Computed values

| Crystal | Symmetry | Case | Method | Remark | Result |
|---|---|---|---|---|---|
| W2ReMoSn2 | Cmcm | - | MS-PBEl | doubtful: it includes the strain energy of another functional's geometry | energy of mixing from WMoSn and WReSn in the I4/mmm structure -13.90 meV/atom |
| In4AlP2As3 | Imm2 | neutral P vacancy (next to 4 In), 30-atom cell, from the pure elements | PBEsol | - | defect formation energy 2.5 eV |